Relaxed structures from a DFT study of these cases:
- an O vacancy with added S near the interface of amorphous SiO2 on amorphous InGaZnO4
- an O vacancy near the interface of amorphous SiO2 on amorphous InGaZnO4

They can include metastable forms and reference structures, such as a clean host or a free molecule. Learned potentials proposed many of the starting structures, and made any amorphous part.

A periodic cell (Ga20In20O149SSi35Zn20, charge +4), relaxed in r2SCAN:
245
Lattice="11 0 0 0 11 0 0 0 26.3236" pbc="T T T"
Si 9.335 10.101 0.071
O 7.668 10.023 0.245
O 6.616 1.862 0.349
Zn 0.548 5.773 0.326
Zn 8.641 2.143 0.534
O 4.516 10.326 0.471
O 9.812 0.579 0.597
O 1.881 2.401 0.644
O 4.512 3.7 0.612
O 1.651 7.436 0.593
Ga 6.208 0.121 0.681
O 1.78 10.32 0.75
In 5.394 5.765 0.912
O 9.673 5.956 0.996
O 6.761 7.398 1.106
O 10.069 9.046 1.076
In 0.713 0.912 1.562
In 8.753 7.531 1.843
Ga 0.962 8.763 1.848
Zn 2.802 3.688 1.875
O 9.006 3.345 1.99
O 1.097 4.821 2.045
O 6.17 0.066 2.551
Zn 4.538 9.664 2.566
Ga 10.594 3.874 2.697
O 4.385 5.674 2.696
O 2.621 8.734 2.853
O 6.083 3.221 2.962
O 0.349 2.23 3.106
O 10.922 7.625 3.08
O 0.574 10.415 3.241
O 3.593 0.144 3.359
Zn 7.893 2.8 3.418
Zn 7.79 10.562 3.447
In 4.897 1.675 3.515
Zn 3.619 7.231 3.524
O 8.261 8.744 3.504
O 3.226 3.004 3.628
Zn 0.879 6.04 3.634
Ga 5.628 4.807 3.767
O 7.162 5.851 3.846
O 5.12 8.473 4.121
Ga 2.248 10.203 4.144
O 8.59 1.089 4.215
O 10.339 4.822 4.341
Zn 6.817 7.662 4.492
In 10.787 0.931 4.62
O 2.375 6.401 4.801
In 9.919 8.272 4.789
Ga 2.766 2.303 5.277
O 7.407 3.428 5.324
O 1.807 0.722 5.438
O 4.903 4.827 5.472
In 8.362 5.279 5.548
O 4.611 1.978 5.706
O 2.594 9.197 5.7
O 10.046 10.165 5.755
O 8.328 7.349 5.883
Zn 0.13 4.084 6.041
Ga 3.188 5.234 5.993
Zn 4.677 8.916 5.959
O 0.129 7.214 6.147
O 10.427 2.287 6.168
In 8.345 1.878 6.308
O 2.089 3.762 6.286
Ga 1.865 7.699 6.481
O 7.629 9.865 6.531
Ga 5.79 3.679 6.689
S 8.992 10.534 6.932
O 5.848 7.683 6.981
O 9.722 4.942 7.201
O 3.027 6.51 7.334
O 4.424 10.274 7.306
Ga 4.855 1.073 7.441
O 6.481 1.972 7.439
O 6.986 4.919 7.498
In 2.232 10.668 7.541
Ga 7.526 8.209 7.591
Ga 10.272 6.651 7.717
O 3.128 1.605 7.917
O 4.392 4.232 8.047
Zn 4.952 6.403 8.134
O 1.474 8.693 8.14
O 0.399 0.216 8.237
Zn 10.781 1.967 8.189
O 8.822 2.332 8.412
O 9.253 8.004 8.372
Ga 2.746 3.293 8.522
Ga 8.137 4.08 8.661
Zn 10.611 9.498 8.684
O 0.901 3.42 8.867
O 0.494 6.253 9.02
Ga 7.209 1.46 9.345
O 7.013 9.03 9.257
In 4.997 9.572 9.313
O 5.485 0.67 9.363
In 2.24 7.292 9.595
O 4.336 7.67 9.559
Ga 10.915 4.683 9.808
O 6.9 3.229 9.94
O 9.057 5.01 9.937
Zn 5.17 4.174 9.997
O 3.09 10.432 9.967
O 3.471 3.098 10.318
O 3.235 5.744 10.65
O 6.108 5.87 10.596
O 10.32 10.025 10.56
O 8.126 0.592 10.734
In 3.894 1.145 10.841
In 8.342 9.281 10.841
Zn 1.386 10.154 10.954
Ga 7.852 5.709 11.274
O 9.798 2.587 11.427
Ga 4.639 6.701 11.426
O 1.527 8.234 11.443
Ga 10.221 0.771 11.482
O 0.593 4.936 11.467
Zn 2.486 4.245 11.582
O 1.099 0.93 11.737
O 8.853 7.202 11.671
In 7.75 2.543 11.932
O 5.724 1.789 12.018
O 4.567 8.355 12.307
In 0.148 6.815 12.419
O 7.461 4.504 12.625
O 7.407 9.326 12.705
Zn 10.729 3.735 12.768
O 3.59 0.831 12.938
O 4.418 5.543 13.121
O 9.796 10.837 13.123
In 2.657 8.599 13.335
Si 5.096 1.284 13.469
O 2.321 3.957 13.469
O 10.126 5.417 13.646
O 2.015 6.627 13.615
Zn 8.435 7.804 13.58
Zn 7.84 0.003 13.672
O 10.337 8.277 13.67
Ga 5.681 9.044 13.685
In 1.698 1.368 13.823
O 1.248 10.097 13.912
O 5.872 10.924 13.933
O 8.178 1.896 13.968
Si 2.987 5.355 14
O 10.827 2.403 14.145
In 5.917 4.304 14.065
Si 10.652 9.807 14.078
O 5.174 2.493 14.488
O 6.705 7.719 14.558
O 4.05 9.022 14.818
Si 9.408 2.383 14.96
Si 9.733 5.328 15.221
O 9.031 3.886 15.436
O 3.424 5.471 15.542
O 8.68 6.544 15.546
O 10.034 9.965 15.561
O 2.374 1.677 15.679
O 6.35 5.292 15.71
Si 7.051 6.701 15.816
O 0.063 5.468 16.107
O 9.558 1.435 16.241
Si 3.981 9.528 16.393
O 5.254 10.483 16.539
O 7.766 10.625 16.689
Si 9.355 10.898 16.7
O 2.618 10.296 16.751
O 4.391 3.578 17.007
Si 2.439 0.904 17.073
Si 3.602 4.968 17.084
O 6.66 7.369 17.221
O 4.167 8.28 17.368
Si 6.413 0.064 17.48
O 6.236 1.668 17.575
Si 0.566 5.352 17.639
O 2.098 4.831 17.683
O 1.104 1.138 17.944
Si 4.868 2.43 18.023
O 3.669 1.347 18.051
O 4.517 5.904 18.054
Si 5.267 7.332 18.073
O 9.995 10.614 18.137
O 0.483 6.844 18.271
O 10.575 4.359 18.446
Si 10.945 0.666 18.94
O 6.373 10.42 18.964
O 9.997 1.917 19.324
O 5.168 3.105 19.466
O 5.708 7.907 19.53
Si 10.293 3.437 19.745
Si 0.95 7.283 19.745
O 2.467 7.864 19.719
Si 5.726 9.454 20.077
O 0.554 10.986 20.26
O 10.992 8.413 20.396
O 4.167 9.783 20.381
O 3.034 4.3 20.473
O 9.016 3.994 20.598
O 0.611 3.41 20.69
Si 4.577 3.917 20.708
O 0.938 5.979 20.698
O 5.341 5.33 21.009
Si 3.175 8.646 20.952
Si 1.603 4.585 21.139
Si 0.529 9.707 21.226
O 6.487 9.619 21.491
O 2.009 9.373 21.805
O 3.946 7.55 21.88
O 4.716 3.01 22.045
Si 8.677 3.933 22.168
Si 4.971 6.352 22.204
O 7.332 3.106 22.507
O 10.605 10.015 22.5
O 1.784 4.674 22.749
O 6.355 7.002 22.734
O 5.885 0.859 22.837
O 8.516 5.434 22.817
O 9.983 3.327 22.919
O 8.811 8.12 22.866
Si 6.56 10.403 22.909
Si 5.915 2.456 22.961
Si 7.881 6.856 23.213
O 8.14 10.667 23.184
Si 9.325 9.596 23.334
O 4.295 5.468 23.422
Si 2.831 4.975 23.917
O 5.909 9.61 24.17
O 5.593 2.861 24.511
Si 10.457 3.325 24.454
O 0.621 2.213 24.69
O 2.861 3.599 24.799
O 2.304 6.237 24.841
O 7.777 6.848 24.861
O 9.73 9.634 24.917
O 10.816 4.8 25.088
O 2.863 9.031 25.138
O 2.896 0.826 25.178
Si 2.111 2.274 25.348
O 9.043 3.056 25.261
In 6.319 8.27 25.58
In 8.691 5.136 25.719
Si 2.804 7.508 25.729
Si 3.024 10.413 25.988
Si 5.793 3.183 26.062
O 4.38 7.23 26.133
O 6.773 4.495 26.272

A periodic cell (Ga20In20O149SSi35Zn20, charge +3, net moment 1 μB), relaxed in r2SCAN:
245
Lattice="11 0 0 0 11 0 0 0 26.3236" pbc="T T T"
Si 9.345 10.087 0.141
O 7.68 10.054 0.242
O 4.713 10.297 0.168
O 6.696 1.885 0.408
Zn 0.445 5.719 0.442
Zn 8.757 2.171 0.539
O 1.537 7.417 0.524
O 9.884 0.56 0.625
O 1.879 2.448 0.633
O 4.563 3.675 0.578
Ga 6.254 0.149 0.731
O 1.983 10.349 0.806
In 5.385 5.787 0.882
O 9.54 5.998 0.85
O 6.611 7.504 1.164
O 10.008 9.022 1.182
In 0.823 0.852 1.591
Zn 2.873 3.734 1.843
In 8.634 7.47 1.857
Ga 0.866 8.599 1.922
O 9.098 3.284 2.068
O 1.064 4.766 2.145
O 4.317 5.48 2.638
O 6.272 10.959 2.591
Ga 10.701 3.668 2.83
O 2.464 8.426 2.935
O 6.088 3.041 3.073
O 10.789 7.416 3.076
Zn 5.068 9.442 3.083
O 0.603 10.261 3.182
O 0.444 2.039 3.252
Zn 7.898 2.639 3.389
O 3.762 10.798 3.388
O 3.215 2.753 3.469
In 4.901 1.471 3.586
Zn 3.561 7.005 3.582
O 8.137 8.586 3.561
Zn 7.904 10.458 3.565
Ga 5.55 4.657 3.766
Zn 0.804 5.935 3.835
O 7.107 5.669 3.856
Ga 2.287 9.964 4.041
O 8.684 1.058 4.175
O 5.096 8.056 4.358
O 10.376 4.537 4.496
In 10.752 0.669 4.718
Zn 6.857 7.41 4.819
In 9.905 8.265 4.768
O 2.384 6.182 4.933
Ga 2.628 2.249 5.119
O 1.83 0.582 5.365
In 8.431 5.007 5.373
O 4.843 4.688 5.464
O 7.305 3.223 5.587
O 4.455 1.923 5.678
O 2.644 9.079 5.688
O 5.847 10.574 5.788
O 8.541 7.039 5.876
O 10.221 9.963 5.884
O 0.13 7.101 6.075
S 7.427 10.263 6.135
Zn 4.67 8.797 6.219
O 1.971 3.588 6.254
Zn 0 3.774 6.333
Ga 3.214 5.053 6.268
O 10.319 1.944 6.374
Ga 1.872 7.538 6.401
In 8.239 1.592 6.453
Ga 5.65 3.525 6.73
Ga 4.709 0.735 7.131
O 6.091 7.685 7.055
O 9.494 4.785 7.262
In 2.105 10.538 7.314
O 3.039 6.499 7.405
Ga 10.009 6.61 7.492
O 6.145 1.761 7.672
O 6.648 4.843 7.709
O 4.222 10.034 7.75
Ga 7.469 8.619 7.83
Zn 10.52 9.472 7.762
O 3.038 1.306 7.935
O 4.069 3.992 7.883
O 1.418 8.637 8.07
O 9.208 8.14 8.287
Zn 10.509 1.693 8.449
Ga 2.533 2.988 8.4
O 0.421 0.022 8.526
O 8.584 2.209 8.492
Zn 5.592 6.449 8.477
O 0.68 3.274 8.739
Ga 7.981 4.003 8.677
O 0.37 6.168 8.745
In 2.267 7.006 9.376
Ga 6.63 1.492 9.488
O 6.943 9.272 9.474
Ga 10.826 4.68 9.641
O 4.32 7.63 9.557
Zn 4.837 4.103 9.878
O 8.979 4.908 9.942
In 4.795 9.588 9.866
O 6.637 3.295 9.983
O 5.123 0.616 10.138
O 3.175 2.973 10.219
Zn 0.972 9.755 10.169
O 6.264 6.111 10.447
O 3.46 5.53 10.555
O 7.718 0.717 10.823
O 2.822 10.134 10.817
O 10.273 10.386 10.847
In 8.433 9.437 10.931
In 3.212 1.128 11.117
O 1.36 8.001 11.066
Ga 7.92 5.842 11.232
O 0.531 4.948 11.322
O 9.72 2.463 11.418
Ga 4.733 6.709 11.36
Zn 2.362 4.219 11.501
O 8.935 7.331 11.628
Ga 10.586 0.891 11.922
In 7.714 2.684 11.93
O 1.277 1.629 11.997
O 4.775 8.507 12.05
O 5.688 2.503 12.396
In 0.177 6.896 12.384
Zn 10.557 3.838 12.599
O 7.586 4.676 12.612
In 2.714 8.938 12.799
O 7.573 9.492 12.816
O 4.552 5.718 13.074
O 3.598 1.111 13.181
O 9.898 0.037 13.449
O 2.436 4.17 13.437
O 2.186 6.869 13.384
Si 5.119 1.536 13.615
O 10.197 5.505 13.618
Zn 8.498 7.898 13.592
Ga 5.752 9.208 13.556
O 5.948 0.135 13.691
O 10.388 8.386 13.678
O 1.338 10.159 13.748
Zn 7.91 0.164 13.897
Si 3.101 5.615 13.904
O 8.199 2.1 14.027
In 5.937 4.252 13.966
In 1.89 2.079 14.052
O 10.819 2.684 14.104
Si 10.818 9.87 14.178
O 6.642 7.761 14.395
O 4.073 9.217 14.525
O 5.138 2.549 14.842
Si 9.45 2.561 14.99
Si 9.751 5.473 15.187
O 8.646 6.67 15.404
O 9.08 4.045 15.528
O 3.423 5.619 15.479
O 6.352 5.33 15.582
Si 6.993 6.764 15.655
O 10.341 10 15.73
O 2.069 2.079 16.02
O 0.048 5.714 16.093
Si 4.03 9.713 16.102
O 9.738 1.543 16.197
O 5.367 10.603 16.279
O 7.875 10.8 16.416
O 2.717 10.563 16.467
Si 9.487 0.011 16.667
Si 3.578 5.116 17.03
O 6.627 7.471 17.048
O 4.379 3.739 17.084
O 4.181 8.483 17.119
Si 2.438 1.026 17.163
Si 6.496 0.189 17.257
O 6.294 1.783 17.424
O 2.071 4.97 17.62
Si 0.563 5.55 17.615
Si 5.232 7.523 17.892
O 3.764 1.417 18.024
Si 4.942 2.528 17.969
O 4.447 6.123 17.957
O 1.223 0.926 18.217
O 9.87 10.785 18.201
O 0.558 7.039 18.252
O 10.543 4.597 18.443
O 6.48 10.507 18.724
Si 10.87 0.751 19.057
O 10.025 2.119 19.244
O 5.711 8.073 19.345
O 5.326 3.096 19.442
O 2.59 8.129 19.599
Si 10.283 3.632 19.717
Si 1.129 7.43 19.701
Si 5.861 9.601 19.912
O 4.339 9.981 20.333
O 3.074 4.069 20.38
O 0.221 0.104 20.484
O 0.14 8.466 20.453
O 0.595 3.569 20.646
O 9.04 4.175 20.642
O 1.285 6.082 20.573
Si 4.644 3.874 20.665
O 5.236 5.372 20.889
Si 3.31 8.855 20.863
Si 1.726 4.616 21.055
O 6.713 9.748 21.275
Si 0.584 9.775 21.31
O 2.155 9.63 21.69
O 4.011 7.685 21.767
O 4.839 3.025 22.034
Si 4.972 6.424 22.084
Si 8.738 3.994 22.216
O 7.425 3.108 22.492
O 6.436 6.99 22.457
O 1.886 4.704 22.66
O 10.808 9.834 22.709
O 6.033 0.847 22.81
Si 6.726 10.388 22.779
O 10.063 3.384 22.913
O 8.87 8.071 22.933
Si 6.021 2.442 22.956
O 8.51 5.423 23.046
O 8.303 10.645 23.115
Si 7.813 6.905 23.245
O 4.332 5.572 23.348
Si 9.42 9.53 23.414
Si 2.877 5.037 23.869
O 6.068 9.44 23.901
O 5.703 2.836 24.51
Si 10.515 3.34 24.461
O 0.683 2.233 24.656
O 2.301 6.3 24.736
O 2.899 3.662 24.77
O 7.525 6.909 24.859
O 9.742 9.575 25.005
O 10.864 4.806 25.102
O 2.846 9.056 25.112
O 2.956 0.88 25.171
O 9.084 3.053 25.235
Si 2.161 2.321 25.342
In 8.659 5.185 25.524
In 6.136 8.427 25.629
Si 2.73 7.531 25.701
Si 3.118 10.441 25.952
Si 5.869 3.178 26.069
O 4.293 7.232 26.149
O 6.817 4.51 26.288

A periodic cell (Ga20In20O149SSi35Zn20, charge +1, net moment 1 μB), relaxed in r2SCAN:
245
Lattice="11 0 0 0 11 0 0 0 26.3236" pbc="T T T"
Si 9.319 10.094 0.1
O 7.623 9.971 0.19
O 4.68 10.263 0.204
O 6.705 1.888 0.383
O 9.767 0.557 0.47
O 1.545 7.455 0.529
Zn 8.819 2.145 0.571
O 4.633 3.756 0.575
Zn 0.465 5.761 0.551
Ga 6.269 0.157 0.723
O 2.122 2.513 0.729
O 2.005 10.416 0.826
In 5.412 5.793 0.93
O 9.564 6.006 0.977
O 6.667 7.455 1.156
O 10.022 9.043 1.154
In 8.675 7.569 1.872
Ga 0.893 8.75 1.876
Zn 2.995 3.878 1.963
O 9.04 3.242 2.138
In 1.824 1.029 2.197
O 1.053 4.739 2.204
Zn 4.548 9.443 2.547
O 6.051 10.839 2.497
O 4.292 5.427 2.681
O 2.645 8.479 2.812
Ga 10.657 3.635 2.858
O 5.984 2.865 3.149
O 10.909 7.499 3.105
O 0.68 10.263 3.18
O 3.467 10.958 3.284
O 0.431 2.057 3.395
O 3.124 2.549 3.435
Zn 7.846 2.536 3.425
O 8.168 8.589 3.617
Zn 3.624 7.024 3.697
Ga 5.537 4.519 3.784
Zn 7.408 10.336 3.832
O 7.01 5.647 3.873
Zn 0.782 5.924 3.863
In 5.003 1.224 3.976
O 5.067 8.314 4.142
Ga 2.236 9.861 4.138
O 8.55 0.881 4.225
O 10.272 4.596 4.47
Zn 6.731 7.461 4.607
In 10.626 0.573 4.678
In 9.921 8.185 4.814
O 2.393 6.167 4.935
Ga 2.518 2.206 5.155
O 6.175 10.933 5.267
O 1.729 0.545 5.414
O 4.751 4.613 5.446
In 8.332 5.064 5.426
O 7.269 3.245 5.537
O 2.626 9.02 5.691
O 4.228 1.891 5.893
O 8.364 7.161 5.888
Zn 5.078 9.351 5.924
O 10.42 9.834 5.864
O 0.166 6.954 6.108
O 1.813 3.578 6.217
Zn 10.834 3.639 6.2
In 7.92 1.379 6.293
O 10.107 1.851 6.304
Ga 3.119 4.955 6.271
Ga 1.919 7.499 6.444
Ga 5.617 3.555 6.741
O 6.012 7.813 6.841
O 9.462 4.762 7.225
In 2.053 10.472 7.269
O 3.15 6.436 7.402
Ga 7.679 8.113 7.532
O 4.254 10.146 7.536
Ga 4.538 0.976 7.624
O 6.13 1.907 7.589
O 6.584 4.947 7.654
Ga 10.293 6.4 7.655
Zn 10.298 9.473 7.804
S 8.021 10.371 7.843
O 3.964 3.954 7.885
Zn 5.19 6.535 8.061
O 1.462 8.524 8.098
O 2.8 1.266 8.224
Zn 10.39 1.577 8.305
O 8.52 2.251 8.414
O 9.334 7.793 8.352
Ga 2.437 3.024 8.537
O 0.386 10.926 8.477
Ga 7.955 4.052 8.613
O 0.601 5.843 8.811
O 0.597 3.09 8.851
Ga 6.882 1.455 9.383
In 2.297 6.981 9.43
O 6.964 8.918 9.447
O 4.356 7.63 9.5
O 5.119 0.666 9.651
In 4.846 9.588 9.668
Ga 10.81 4.461 9.809
O 6.683 3.282 9.924
Zn 4.941 4.181 9.946
O 8.996 4.932 9.889
Zn 1.011 9.75 10.106
O 3.245 3.049 10.289
O 6.254 5.986 10.535
O 3.477 5.589 10.61
O 2.915 10.12 10.719
O 7.72 0.684 10.849
O 10.335 10.374 10.844
In 8.407 9.603 10.861
In 3.239 1.124 10.993
O 1.392 8.029 11.086
Ga 7.949 5.826 11.23
O 9.819 2.586 11.386
O 0.567 4.952 11.409
Ga 4.796 6.724 11.372
Zn 2.413 4.264 11.569
O 8.983 7.294 11.645
Ga 10.61 0.947 11.813
In 7.769 2.637 11.819
O 1.329 1.599 11.945
O 4.799 8.503 12.04
O 5.733 2.493 12.332
In 0.173 6.914 12.373
O 7.694 4.612 12.605
Zn 10.547 3.876 12.7
In 2.745 8.934 12.758
O 7.594 9.469 12.77
O 3.646 1.096 13.076
O 4.593 5.714 13.11
O 9.955 0.084 13.38
O 2.219 6.868 13.388
Si 5.153 1.536 13.545
O 2.481 4.167 13.493
Zn 8.531 7.899 13.538
Ga 5.79 9.204 13.533
O 5.976 0.13 13.668
Zn 7.95 0.195 13.676
O 10.231 5.547 13.677
O 10.415 8.417 13.668
O 1.39 10.172 13.737
In 6.018 4.229 13.912
Si 3.139 5.623 13.927
In 1.925 2.027 13.985
O 8.239 2.095 13.995
Si 10.851 9.91 14.124
O 10.869 2.669 14.153
O 6.697 7.782 14.406
O 4.109 9.212 14.515
O 5.161 2.542 14.781
Si 9.47 2.544 14.985
Si 9.764 5.47 15.226
O 9.092 4.031 15.525
O 6.373 5.332 15.542
O 3.424 5.67 15.514
O 8.676 6.669 15.467
Si 7.023 6.76 15.649
O 10.365 10.045 15.678
O 2.142 2.043 15.958
O 0.063 5.671 16.144
Si 4.065 9.695 16.088
O 9.71 1.548 16.226
O 5.394 10.588 16.29
O 2.751 10.536 16.48
O 7.904 10.746 16.509
Si 9.507 0.002 16.66
Si 3.604 5.12 17.036
Si 2.488 1.02 17.126
O 4.417 3.746 17.058
O 6.643 7.442 17.057
O 4.201 8.462 17.109
Si 6.517 0.181 17.269
O 6.33 1.784 17.403
O 2.108 4.945 17.656
Si 0.592 5.503 17.651
Si 4.98 2.532 17.938
Si 5.251 7.513 17.892
O 3.805 1.42 18.001
O 4.467 6.113 17.989
O 1.277 0.964 18.193
O 9.963 10.744 18.177
O 0.559 6.991 18.295
O 10.597 4.533 18.488
O 6.443 10.546 18.76
Si 10.944 0.713 19.038
O 10.076 2.057 19.286
O 5.718 8.085 19.343
O 5.359 3.103 19.415
O 2.585 8.091 19.63
Si 1.13 7.383 19.741
Si 10.347 3.566 19.759
Si 5.84 9.609 19.924
O 0.328 0.045 20.448
O 3.127 4.062 20.416
O 4.312 9.961 20.353
O 0.141 8.413 20.502
O 1.294 6.034 20.607
O 0.665 3.504 20.684
Si 4.704 3.867 20.659
O 9.113 4.109 20.687
O 5.295 5.364 20.885
Si 3.314 8.813 20.892
Si 1.77 4.58 21.095
Si 0.602 9.735 21.332
O 6.687 9.757 21.288
O 2.161 9.555 21.749
O 4.043 7.649 21.772
O 4.933 3.013 22.015
Si 5.019 6.402 22.092
Si 8.814 3.956 22.267
O 7.518 3.038 22.526
O 6.472 6.977 22.467
O 1.932 4.692 22.695
O 10.791 9.865 22.704
Si 6.708 10.368 22.805
O 6.039 0.839 22.873
O 8.9 8.045 22.853
Si 6.082 2.437 22.983
O 10.148 3.399 22.989
O 8.544 5.402 23.023
O 8.287 10.604 23.131
Si 7.866 6.877 23.229
O 4.383 5.548 23.349
Si 9.415 9.492 23.408
Si 2.931 5.032 23.899
O 6.026 9.406 23.897
O 5.75 2.897 24.508
Si 10.565 3.405 24.557
O 2.37 6.31 24.747
O 0.731 2.313 24.808
O 2.967 3.665 24.793
O 7.605 6.919 24.844
O 9.697 9.443 24.993
O 2.817 9.065 25.109
O 2.985 0.895 25.175
O 10.908 4.89 25.162
O 9.123 3.144 25.302
Si 2.232 2.349 25.433
In 8.709 5.238 25.621
In 6.207 8.421 25.643
Si 2.75 7.545 25.724
Si 3.103 10.447 25.943
Si 5.93 3.212 26.079
O 4.308 7.274 26.211
O 6.874 4.54 26.314

A periodic cell (Ga20In20O149SSi35Zn20), relaxed in r2SCAN:
245
Lattice="11 0 0 0 11 0 0 0 26.3236" pbc="T T T"
Si 9.363 10.12 0.046
O 4.754 10.309 0.073
O 7.668 10.017 0.173
O 9.836 0.594 0.326
O 6.745 1.92 0.389
Zn 8.872 2.156 0.508
Zn 0.526 5.798 0.494
O 1.607 7.492 0.525
O 4.666 3.791 0.575
Ga 6.291 0.182 0.702
O 2.155 2.509 0.699
O 2.103 10.428 0.816
O 9.632 6.063 0.912
In 5.478 5.829 0.983
O 6.729 7.491 1.12
O 10.099 9.107 1.102
In 8.757 7.623 1.809
Zn 3.019 3.903 1.937
Ga 0.959 8.788 1.875
O 9.104 3.318 2.017
O 1.116 4.779 2.132
In 1.891 1.037 2.187
O 6.023 10.843 2.466
O 4.277 5.458 2.67
Zn 4.577 9.448 2.662
Ga 10.72 3.675 2.778
O 2.708 8.515 2.846
O 5.98 2.878 3.118
O 10.947 7.557 3.06
O 0.722 10.298 3.168
O 0.448 2.076 3.301
Zn 7.855 2.646 3.261
O 3.492 10.973 3.341
O 3.152 2.551 3.401
O 8.207 8.706 3.468
O 7.007 5.647 3.652
Zn 3.661 7.041 3.738
Zn 7.482 10.427 3.732
Ga 5.537 4.536 3.767
Zn 0.815 5.976 3.815
In 5.023 1.254 3.988
O 8.56 1.016 4.074
O 5.132 8.306 4.235
Ga 2.235 9.906 4.183
O 10.33 4.651 4.349
Zn 6.849 7.496 4.461
In 10.623 0.695 4.655
In 9.91 8.261 4.76
O 2.377 6.247 4.934
Ga 2.519 2.232 5.132
In 8.388 5.109 5.24
O 6.284 10.976 5.244
O 1.691 0.588 5.445
O 4.782 4.678 5.424
O 7.268 3.346 5.507
O 8.38 7.132 5.613
O 2.641 9.084 5.735
O 10.139 10.001 5.763
O 4.199 1.819 5.883
O 1.769 3.669 5.997
Zn 5.238 9.353 5.989
In 7.857 1.399 6.126
O 0.156 7.176 6.135
Zn 10.822 3.79 6.19
Ga 3.102 4.982 6.238
O 10.032 1.993 6.266
Ga 1.923 7.564 6.48
Ga 5.678 3.68 6.78
O 9.447 4.958 7.07
O 6.151 7.979 7.102
In 2.222 10.546 7.32
O 3.11 6.459 7.403
Ga 4.693 1.027 7.622
O 6.214 2.046 7.585
Ga 10.144 6.595 7.605
O 4.381 10.201 7.558
O 3.973 4.017 7.724
Zn 10.255 9.759 7.688
O 6.578 4.999 7.775
Zn 5.247 6.511 8.117
Ga 7.513 8.589 8.112
S 8.121 10.909 8.086
Zn 10.694 1.779 8.197
O 9.293 8.117 8.227
O 1.559 8.625 8.185
O 0.497 0.05 8.384
O 3.013 1.31 8.413
Ga 2.733 3.128 8.69
Ga 7.987 4.176 8.693
O 0.386 5.956 8.796
O 9.427 3.036 8.872
O 0.963 3.224 8.904
In 2.182 6.939 9.414
O 4.349 7.537 9.536
Ga 6.957 1.163 9.691
Ga 10.633 4.391 9.651
O 5.211 0.562 9.804
In 4.85 9.487 9.825
O 8.84 5.315 9.883
O 6.929 8.812 9.861
O 6.973 3.036 9.953
Zn 1.017 9.679 9.996
O 3.511 3.099 10.443
Zn 5.308 3.833 10.668
O 2.911 10.068 10.718
O 10.349 10.332 10.733
O 3.146 5.719 10.77
O 6.07 5.691 10.754
In 3.195 1.084 10.887
O 1.327 8.05 11.133
In 8.497 9.454 11.089
O 7.844 0.616 11.241
O 0.412 4.923 11.305
Ga 7.848 5.886 11.323
Ga 4.622 6.656 11.368
O 9.898 2.582 11.529
Zn 2.255 4.214 11.514
Ga 10.593 0.89 11.723
O 8.906 7.33 11.796
O 1.324 1.548 11.866
In 7.916 2.715 11.949
O 4.745 8.434 12.086
O 5.779 2.568 12.286
In 0.128 6.856 12.335
O 7.666 4.669 12.724
Zn 10.743 3.84 12.771
In 2.672 8.887 12.76
O 3.642 1.164 12.971
O 7.585 9.393 12.979
O 4.487 5.608 13.142
O 9.954 0.038 13.303
O 2.14 6.84 13.448
Zn 7.904 0.24 13.505
Si 5.138 1.561 13.467
O 2.297 4.127 13.476
O 5.916 0.14 13.566
Ga 5.754 9.162 13.572
O 10.243 5.514 13.701
Zn 8.555 7.873 13.737
O 10.466 8.405 13.688
O 1.399 10.237 13.773
In 1.888 1.866 13.944
Si 3.021 5.547 13.93
In 5.977 4.279 13.994
O 8.233 2.077 14.069
Si 10.848 9.919 14.113
O 10.887 2.608 14.241
O 6.575 7.697 14.5
O 4.065 9.219 14.521
O 5.158 2.535 14.728
Si 9.473 2.521 15.04
Si 9.767 5.446 15.237
O 3.359 5.58 15.517
O 8.654 6.646 15.468
O 9.105 4.016 15.571
O 6.376 5.267 15.683
Si 6.992 6.715 15.724
O 10.344 10.068 15.662
O 2.233 1.97 15.903
Si 4.059 9.672 16.095
O 0.055 5.68 16.162
O 9.674 1.544 16.303
O 5.382 10.588 16.261
O 2.741 10.471 16.555
O 7.895 10.7 16.564
Si 9.489 10.983 16.68
Si 3.575 5.08 17.044
Si 2.501 0.99 17.122
O 4.394 3.71 17.078
O 4.245 8.432 17.099
O 6.679 7.384 17.157
Si 6.498 0.161 17.262
O 6.321 1.766 17.402
O 2.088 4.912 17.692
Si 0.58 5.488 17.663
Si 5.249 7.476 17.924
O 3.804 1.385 18.025
Si 4.972 2.502 17.952
O 4.437 6.088 17.989
O 1.26 1.011 18.156
O 9.987 10.709 18.186
O 0.55 6.977 18.308
O 10.576 4.516 18.485
O 6.385 10.523 18.749
Si 10.957 0.704 19.024
O 10.072 2.032 19.307
O 5.358 3.073 19.428
O 5.673 8.065 19.383
O 2.579 8.093 19.631
Si 1.127 7.377 19.746
Si 10.34 3.549 19.757
Si 5.812 9.601 19.931
O 0.393 0.037 20.421
O 3.126 4.042 20.426
O 4.294 9.96 20.384
O 0.137 8.408 20.503
O 1.303 6.032 20.614
O 0.662 3.507 20.678
Si 4.703 3.849 20.665
O 9.099 4.097 20.667
O 5.293 5.349 20.868
Si 3.307 8.796 20.904
Si 1.771 4.575 21.099
Si 0.611 9.731 21.325
O 6.689 9.779 21.269
O 4.035 7.626 21.772
O 2.155 9.521 21.774
O 4.937 3.009 22.028
Si 5.028 6.389 22.077
Si 8.815 3.959 22.25
O 6.482 6.971 22.425
O 7.525 3.035 22.52
O 1.942 4.699 22.698
O 10.782 9.891 22.678
O 8.897 8.054 22.793
Si 6.716 10.375 22.791
O 6.04 0.841 22.892
O 10.166 3.412 22.949
Si 6.092 2.441 22.996
O 8.553 5.411 22.986
O 8.295 10.62 23.104
Si 7.872 6.884 23.197
O 4.404 5.537 23.337
Si 9.409 9.492 23.372
Si 2.952 5.037 23.898
O 6.057 9.376 23.856
O 5.777 2.913 24.518
Si 10.589 3.434 24.516
O 2.408 6.32 24.749
O 0.749 2.339 24.771
O 2.996 3.669 24.779
O 7.623 6.932 24.808
O 9.684 9.406 24.951
O 2.987 0.902 25.118
O 10.94 4.917 25.113
O 2.862 9.073 25.077
O 9.139 3.182 25.246
Si 2.247 2.353 25.407
In 8.735 5.263 25.605
In 6.229 8.451 25.635
Si 2.806 7.564 25.718
Si 3.159 10.464 25.897
Si 5.96 3.244 26.088
O 4.359 7.285 26.202
O 6.907 4.569 26.312
